Task: estimate the PBEsol result for a film with its surfaces parallel to the (100) planes of WIr$_3$ (thickness ≈ 9 Å, indexed as {0001} in the underlying hexagonal cell, Co substituted for the outermost Ir).
Answer: mean distance to the nearest neighbour 2.509 Å, height between the outermost atoms 6.183 Å and distance from a replaced site to the nearest atom of the rest of the film 2.478 Å

Task: estimate the r²SCAN result for the Ti$_2$V$_2$GaS$_8$(110) surface (Imm2) (14.5 Å thin film).
Answer: mean distance to the nearest neighbour 2.312 Å, distance between the film's outermost nuclei 12.76 Å and shortest distance between two atoms 2.239 Å